Simulation summary

formula; symmetry; functional; result
cubic Ru2TiGe; Fm-3m; LAK; formation enthalpy -0.79 eV per atom
rhombohedral perovskite CsGeCl3; -; r2SCAN0; calculated minimum direct energy gap 3.94 eV